Calculated properties

Crystal, Symmetry, System, Theory, Result
GeSiO₄, P2₁/c, (010)-plane biaxial strain: -1.2%, rigid-ion Morse (force field), volume 8.8 Å³/atom
cesium rubidium tin iodide CsRbSnI₆, P4/nmm, -, MACE-MPA-0 (machine-learned potential), volume 47.3 Å³/atom
TaNb2N3, P21/m, "+2% uniaxial strain along [001], other dimensions held", r2SCAN, "density of states within about 0.4 eV of the Fermi level 0.412 states/eV per atom; energy relative to the unstrained cell 4.808 meV/atom; uniaxial stress, positive in tension 6.726 GPa"
tungsten molybdenum silicide WMoSi₄, C2/m, -, PBEsol, density of states within about 0.2 eV of the Fermi level 0.089 states/eV per atom